Simulation summary

Formula	Symmetry	System	Theory	Remark	Result
elementary step CH₃CH(CH₃)OH* → CH₃C(CH₃)OH* + H* on Cl-covered Rh(111) with 6.0 preadsorbed Cl atoms per nm²	-	in-plane cell area 1.01 nm²	harmonic transition-state theory on r²SCAN+rVV10//rev-vdW-DF2	the same calculation in rev-vdW-DF2 missed its lab check on clean surfaces' barriers; the barrier may be too high, as the path starts above the reactants' lowest state; the barrier may be too low, as DFT didn't follow the whole path; the slab's lower magnetic state isn't used; may be too fast, as any rise to the separated fragments isn't counted	log10 k_fwd (s⁻¹) at 200 °C 1.9; log10 k_fwd (s⁻¹) at 300 °C 3.7; log10 k_fwd (s⁻¹) at 400 °C 5.1
tetragonal MoSi₂	I4/mmm, #139	freestanding 2.94-nm-thick (110)-oriented thin film, slab of 13 atomic layers, ordered O adlayer (5.6 atoms/nm²) on the top surface, 300 K, transport along [11̄0]	PBEsol on rescaled r²SCAN geometries	not checked against measurements	width-normalized ballistic conductance at ΔEF = -0.2 eV 6.42 G₀/nm; width-normalized ballistic conductance at ΔEF = -0.1 eV 5.64 G₀/nm; width-normalized ballistic conductance at ΔEF = +0.1 eV 9.06 G₀/nm; width-normalized ballistic conductance at ΔEF = +0.2 eV 9.03 G₀/nm
clean Al-adatom AlN(0001)-(2×2) surface	-	reaction AlCl3(g) → AlCl2* + Cl* (dissociative adsorption; AlCl2 goes to the Al adatom and Cl to the Al rest atom) at an adatom and the nearest rest atom (bare Al and bare Al), A = 1.00 nm² per surface cell	r²SCAN+rVV10	the saddle may be that of another motion	zero-point vibrational contribution to the activation energy out of the adsorbed precursor state 0.00 eV; ZPE correction to the apparent activation barrier, measured from the separated reactants 0.01 eV
(100) surface of molybdenum, initially bare, with 15.2 fluorine atoms added per square nanometer	-	recoil ejection of MoF3 from the surface, kick along the outward normal to the group MoF3 as a whole with ligands that it shared with its neighbours, which has 9 Mo-Mo and 3 F-Mo bonds to the surface and whose Mo lies 1.35 Å below the highest atom, 0.79 nm² cell at 0 K	RPBE on r²SCAN geometries	the same calculation in r2SCAN missed its lab check on differences between elements' cohesive energies	rigid separation energy of neutral MoF₃ from the surface (no atoms relaxed) 6.62 eV
α-quartz SiO2(0001) with 9.7 geminal silanols per nm²	-	band of the O-H stretch of hydrogen-bonded OH bonded to Si (the lower in wavenumber of 2 such; 2 modes per cell) at the reacting site before the step O-H* + SiMe3(NMe2) → O-SiMe3* + HNMe2, 1.4 nm² cell	DFT-PBEsol	such values missed their lab check in r2SCAN+rVV10	intensity-weighted band center in the harmonic approximation 3159 cm⁻¹
rutile TiO₂	-	Ti-site Ga next to a H interstitial defect, charge -1, spin 1/2, about C1 symmetry, nucleus: O with 3 Ti at 1.88 to 2.04 Å, 2.04 Å from the atom with the most spin	r²SCAN on HSE06 geometries	in a test radical the isotropic part was over 25% off the all-electron value	Fermi contact hyperfine coupling a_iso of ¹⁷O 3.44 MHz; ¹⁷O anisotropic HFCC A_aniso (A∥ = A_iso + 2A_aniso) -1.74 MHz
amorphous In-Zn-O with In:Zn = 1:3	-	Zn atom (bonded to 4 O; 3.96 Å from the defect) at interstitial H (charge +1; as a hydroxyl; nearest metals Zn at 2.4 Å, Zn at 2.5 Å, Zn at 2.7 Å, In at 2.8 Å and Zn at 3.0 Å)	LAK on r²SCAN geometries	such values missed their lab check; a learned potential made the glass	zinc-67 quadrupolar coupling C_Q 18.0 MHz
bare wurtzite ZnO(10-10)	-	ordered monolayer of the carboxylic acid C11H5F17O2 (R-COOH → RCOO* + H*, R = 1H,1H,2H,2H-perfluorodecyl, H* on a surface anion), 2.39 molecules per nm², 2 per cell	BEEF-vdW on rev-vdW-DF2 geometries	this kind of calculation missed its lab check; such changes were mostly too negative	Φ_coated − Φ_uncoated (step in E_vac at zero band bending) 0.19 eV
amorphous Al₂O₃ surface at a coverage of 7.2 OH per nm²	-	C atom (bonded to 3 H and C; one of 6 alike) of intact adsorbed 2,2,6,6-tetramethyl-3,5-heptanedione (enol), coverage 0.45 × 10¹⁴ cm⁻²	HSE06 ΔSCF on r²SCAN+rVV10 geometries	its lab check passed, but had no case like this; one small patch, and a learned potential made the glass; the surface is metastable, as it has a lower form	C 1s binding energy (referenced to the vacuum level of the adsorbate-free surface, calibrated to one measured line) 290.11 eV
amorphous In-Ga-Zn-O (In:Ga:Zn = 1:2:1)	-	In atom (with a share of the trapped electrons; neighbours O at 2.13, 2.19 and 2.25 Å; nearest metal Ga at 2.88 Å; 2.83 Å from the defect) at interstitial H (charge -1; as a hydroxyl; nearest metals Ga at 2.4 Å, Ga at 2.4 Å, In at 2.8 Å, Ga at 2.9 Å and Ga at 3.0 Å)	HSE06 ΔSCF on r²SCAN geometries	not checked against measurements; a learned potential made the glass; it may ionize in a larger cell; metals trap two of the electrons, and in HSE06 such forms are almost never as stable as charge +1; includes a lasting rearrangement of the glass; without the cell's charged background, about 0.2 eV higher per unit of positive charge	core-electron binding energy shift ΔCEBE of In 3d from the In mean in the defect-free film -1.02 eV
the gas-phase dissociation Cr(CO)4(N2) → Cr(CO)4 + N2	-	-	PBE0-D3(BJ)//ωB97X-D3(BJ)	not checked against measurements	ΔE_diss(0 K) 0.96 eV
amorphous In-Ga-Zn-O (In:Ga:Zn = 3:2:1)	-	O atom (of a hydroxyl; neighbours Zn at 1.97 Å (which has 5 O), Zn at 2.16 Å (4 O), In at 2.22 Å (6 O); H at 0.984 Å; 0.98 Å from the defect) at interstitial H (charge +1; as a hydroxyl; nearest metals Zn at 2.4 Å, In at 2.5 Å, Zn at 2.5 Å, Ga at 2.6 Å and Zn at 2.7 Å), broadening of 1 eV, energy axis shifted so the ZnO peak matches experiment	r²SCAN with half a core hole	such values missed their lab check; a learned potential made the glass	E_onset (O K-edge, σ = 0.25 Mb) 533.91 eV; centroid energy of the O K-edge absorption spectrum between 528 and 548 eV 540.12 eV; oxygen K-shell absorption peak energy Ep (only peak) 539.2 eV
wurtzite GaN	-	Ga-site Al next to the N self-interstitial, in the q = +3 charge state	DFT (r2SCAN)	such values missed their lab check	N 1s XPS binding energy shift from the pristine host (initial-state approximation, one atom 1.0 Å away from the defect center) 6.05 eV; ΔEB(N 1s) relative to the perfect crystal (initial state, mean of 3 atoms 2.0 Å from the defect centre) 1.00 eV; N 1s XPS binding energy shift from the pristine host (initial-state approximation, one atom 2.1 Å away from the defect center) 5.82 eV; N 1s XPS binding energy shift from the pristine host (initial-state approximation, one atom 3.2 Å away from the defect center) 1.42 eV; ΔEB(N 1s) relative to the perfect crystal (initial state, mean of 2 atoms 4.9 Å from the defect centre) 1.30 eV
reaction Ru(C6H6)(chd)* + O* → Ru(chd)* + cyclo[CH(O)CHCHCHCHCH]* on Ru(0001) precovered with 5.0 O per nm²	-	1.59 nm² cell, chd: 1,3-cyclohexadiene	harmonic transition-state theory on r²SCAN+rVV10//rev-vdW-DF2	the same calculation in rev-vdW-DF2 missed its lab check on clean surfaces' barriers; only an estimate, as no saddle converged; may be too fast, as any rise to the separated fragments isn't counted	log10 of the forward rate constant in s⁻¹ at 200 °C, per site at unit coverages -0.3; log10 of the forward rate constant in s⁻¹ at 300 °C, per site at unit coverages 1.9; log10 of the forward rate constant in s⁻¹ at 400 °C, per site at unit coverages 3.5
monoclinic InGaZnO₄	P2/m, #10	In-site W next to a F interstitial defect, ordered cation arrangement, at the In site with 6 O nearest neighbours, mean distance 2.19 Å, net magnetization 0 μB in charge state +2 and 1 μB in charge state +1, metastable structure in charge state +1	DFT (r2SCAN)	from an extrapolated curve; such values missed their lab check	lattice relaxation energy in charge state +1, starting from the relaxed structure of charge state +2 0.84 eV; Huang–Rhys factor in charge state +1, starting from the geometry of charge state +2 24
hydroxylated m-HfO₂(001) with 7.6 bridging OH per nm²	-	reaction O-H* + O-Zr(NMe2)3* → (O)2Zr(NMe2)2* + HNMe2 (later ligand exchange; following O-H* + Zr(NMe2)4 → O-Zr(NMe2)3* + HNMe2; the grafted Zr is bonded to two O and one OH of the surface), in-plane supercell area of 1.06 nm²	r²SCAN+rVV10	-	E_HOMO (slab, vs. vacuum, after reaction, any gas product removed) -5.10 eV; E_LUMO − E_vac of the slab after reaction, with any gaseous byproduct removed -1.59 eV; change in outward dipole moment per cell from the pre-reaction to the post-reaction surface (any gaseous product removed) 0.13 e Å
periclase (MgO)	-	Mg-site Pb, M_tot = 0 μ_B at q = +2, M_tot = 1 μ_B at q = +1	DD-r²SCAN	-	mass-weighted atomic displacement between the relaxed +2 and +1 charge states 1.22 amu^½ Å; largest shift in atomic position between the relaxed +2 and +1 charge states 0.11 Å
Ca-Nb co-doped wurtzite GaN with 25% Ca and 12.5% Nb on the cation sites	-	zero pressure, one Ga₃₀Ca₁₂Nb₆N₄₈ SQS, single-domain state	DFT-PBEsol	the same calculation in r2SCAN+rVV10 missed its lab check; functionals disagree widely	piezoelectric coefficient d33 7.7 pm/V; d33,f (clamped film, along c) 2.82 pm/V
4H-SiC	P63mc	C on Si's site next to P on Si's site, 4H polytype, charge -1, on the Si site with 4 C at 1.88 to 1.89 Å	DFT (r2SCAN)	such values missed their lab check	C 1s XPS binding energy shift from the pristine host (initial-state approximation, one atom 3.6 Å away from the defect center) 0.22 eV; ΔEB(Si 2p) relative to the perfect crystal (initial state, mean of 2 atoms 3.7 Å from the defect centre) -0.60 eV; C 1s XPS binding energy shift from the pristine host (initial-state approximation, one atom 4.2 Å away from the defect center) -0.56 eV; Si 2p XPS binding energy shift from the pristine host (initial-state approximation, one atom 4.2 Å away from the defect center) -0.57 eV; C 1s XPS binding energy shift from the pristine host (initial-state approximation, one atom 4.7 Å away from the defect center) -0.56 eV
reaction Ir(cod)(Cp)* → Ir(cyclo[CCH2CH2CHCHCH2CH2CH])(Cp)* + H* on Ir(111) precovered with 5.6 CO per nm²	-	1.61 nm² cell, cod: 1,5-cyclooctadiene	optB88-vdW//rev-vdW-DF2	the same calculation in rev-vdW-DF2 missed its lab check on clean surfaces' barriers; any barrier to entering the layer is left out	transition-state energy referenced to the vapour-phase reactant -0.45 eV
bare rutile GeO2(110)	-	ordered monolayer of the carboxylic acid C7H6O2 (R-COOH → RCOO* + H*, R = phenyl, H* on a surface anion)	r²SCAN+rVV10 on rev-vdW-DF2 geometries	this kind of calculation missed its lab check; sensitive to the slab's thickness	most stable coverage by energy per molecule (among 2.8, 3.74 and 4.2) 2.80 molecules/nm²
one adsorbed indium atom on a dimerized Si(100)-(2×1) surface whose dimer atoms each carry a single chlorine atom	-	-	transition-state theory on rev-vdW-DF2 with r²SCAN+rVV10's prefactor	the same calculation in r2SCAN+rVV10 missed its lab check on barriers	adatom hop rate per path along the easy diffusion direction at 25 °C 6.3e+06 s⁻¹; adatom hop rate per path along the easy diffusion direction at 100 °C 6.8e+07 s⁻¹; adatom hop rate per path along the easy diffusion direction at 250 °C 1e+09 s⁻¹; adatom hop rate per path along the easy diffusion direction at 400 °C 4.6e+09 s⁻¹
single-layer SnS-type Si₂SeTe with upper Si/Se and lower Si/Te atoms	-	in a form that is relaxed from a start with the two planes slid opposite ways, and the metals close together between the chalcogens, on the polar form's lattice	r²SCAN+rVV10	not checked against measurements; the gap closes away from the polar form, so it's sensitive to the k-mesh	energy measured from that of the polar phase -769.61 meV per 4-atom cell
(100) surface of TiN, initially bare, with 8.4 chlorine atoms added per square nanometer	-	recoil ejection of TiCl from the surface, TiCl launched as a whole with 10.87 eV along the outward normal, its Ti having 5 bonds to surface N and lying 2.21 Å below the outermost atom, 0.71 nm² surface cell, T = 0 K, single trajectory	r²SCAN molecular dynamics	-	outward z-displacement of TiCl at time 224.99 fs 6.53 Å
bare Al(111)	-	C atom (in C5H5; bonded to H and 2 C; one of 4 alike) of the adsorbed product of the step RuCp2 → Ru(C5H5)* + C5H5*, coverage 0.91 per nm²	r²SCAN ΔSCF on r²SCAN+rVV10 geometries	not checked against measurements; the product may have lower forms	C 1s core-level shift relative to C bonded to H, 2 C and Ru in gas-phase RuCp2 (adsorbate-free surface's work function added) -1.83 eV; initial-state part of the C 1s shift (relative to C bonded to H, 2 C and Ru in gaseous RuCp2, after adding the adsorbate-free surface's work function) 0.35 eV; final-state (screening) part of the C 1s shift (relative to C bonded to H, 2 C and Ru in gaseous RuCp2, after adding the adsorbate-free surface's work function) -2.18 eV
TaN(100) (cubic, clean, distorted)	-	Zr atom (bonded to 4 Cl, and to N and 2 Ta of the surface) of intact adsorbed ZrCl4, coverage 0.65 × 10¹⁴ cm⁻²	r²SCAN ΔSCF on r²SCAN+rVV10 geometries	its lab check passed, but had no case like this; the thin slab distorts; the surface is metastable, as it has a lower form; the slab is probably too thin, so it may be 0.4 eV off; its calibration, in a metal, may not carry over; less sure for a transition metal in a compound	EB(Zr 3d5/2) (EF = 0, calibrated to one experimental line) 179.97 eV
methyl-terminated OSG (SiCOH) with Me/Si ≈ 0.33 (Si₃₀C₁₀O₅₅H₃₀ cell)	-	reaction Si-CH3 + CH3OH → Si-OCH3 + CH4 of one molecule with one Si-CH3 bond, at one 1.83 Å bond picked as typical, with the attacked Si bonded to O at 1.61, O at 1.63, O at 1.65 and C at 1.83 Å, and the leaving C to 3 H and 1 Si at angles of 110°, 111° and 112° to the bond, with the molecule beside it, before it reacts	r²SCAN+rVV10	the glass is a bond-switching model	internuclear distance r between the attacked silicon and the leaving carbon 1.83 Å; Si···O separation of the attacked centre and the guest molecule's O 6.03 Å; separation of the migrating hydrogen from the molecule-derived oxygen 0.97 Å; separation between the departing carbon and the hydrogen being transferred 3.85 Å
zinc-blende BN	-	B-site Mg, M_tot = 2 μ_B at q = +1, M_tot = 1 μ_B at q = 0	DD-r²SCAN	-	(+/0) charge transition level above the VBM 0.32 eV; (+/0) charge transition level below the CBM 6.35 eV
Bi_3 cluster on the clean InP(110) surface	-	unreacted with the surface	r²SCAN+rVV10	this method missed its lab check	energy of the heaped or upright form relative to the flat-lying form 0.78 eV
ordered Hf₀.₅Zr₀.₅O₂	Pc, #7	Hf-site Sc next to a H interstitial defect, polar orthorhombic phase, Hf and Zr in alternate (001) planes, charge +1, spin 1/2, about C1 symmetry, nucleus: Zr with 7 O at 2.02 to 2.28 Å, 2.28 Å from the atom with the most spin	PBEsol on HSE06 geometries	the isotropic part lacks core polarization	b(⁹¹Zr) (axial hf coupling, A∥ = a + 2b) 0.38 MHz
clean W(110) single-crystal surface	-	ordered monolayer of the phosphonic acid C11H23O3P (R-PO(OH)2 → RPO3H* + ½ H2, R = undec-10-enyl), surface density 4.72 molecules per nm², 1 in each cell	BEEF-vdW on rev-vdW-DF2 geometries	not checked against measurements	grafting energy per molecule from the vapour onto the ungrafted surface (favourable when negative) -2.99 eV; work function Φ of the uncoated substrate 5.07 eV
H₂ adsorbate on a tetragonal WSi₂(112) slab with Si termination and a pre-existing H adlayer of 9.6 atoms nm⁻²	-	in-plane cell area 1.24 nm²	optB88-vdW//rev-vdW-DF2	the same calculation in rev-vdW-DF2 missed its lab check on clean surfaces	ΔE_ads (negative for stable adsorption) -0.10 eV; adsorption energy difference from the bare surface (positive if weaker) -0.02 eV